Simulation summary

| Compound | System | Method | Remark | Gibbs energy of reaction at 25 °C [kJ/mol] |
|---|---|---|---|---|
| NH2OH + SiH2(OH)(SiH3) → SiH2(OH)(ONH2) + SiH4 (in water) | 1 M undissociated species in pure water, implicit solvent only | r2SCAN-D4/SMD//B3LYP-D4 | checked against only a few measurements | -101.9 |